Simulation summary

1. Al5 As1 Bi2 P2 (C2): r²SCAN mean first-shell distance at the Al site 2.522 Å